First-principles data

HSE06@PBE predicts that WMoSe2Te2 in P3m1 has a computed energy band gap of 0.63 eV.
DFT-PBE predicts that Si3C5 in P-43m (-1.5% biaxial strain in the (001) plane) has a computed energy band gap of 1.21 eV.
DFT-HSE06 predicts that CuAu-ordered AlGaAs$_{2}$ has a computed energy band gap of 1.52 eV.
HSEsol predicts that Mn4 O3 S3 in R32 (+3% biaxial strain in the (0001) plane, other dimensions held) (remark: doubtful: the step to a band edge, which was taken from another method's bands, may not hold here) has a computed energy band gap of 0.74 eV.